We ran PBE0-D3(BJ)//ωB97X-D3(BJ) on the gas-phase dissociative electron attachment e⁻ + GeMe3(NEtMe) → GeMe3⁻ + NEtMe (remark: not checked against measurements) and found that its reaction threshold energy from thermochemistry at 0 K is 1.94 eV.